DFT results

When Ga2 La1 O6 Y1 in I-42m is calculated with HSE06@PBE, the theoretical Eg is 5.50 eV. As measured, Ga0.75Al0.25As (alloy, F-43m) has a band gap of 1.81 eV (film, 300 K, direct, reflectivity). We ran DFT-PBE on the (010) surface of Ga3AlAs4 in Cm (4.0 Å film) and found that its theoretical Eg is 1.92 eV.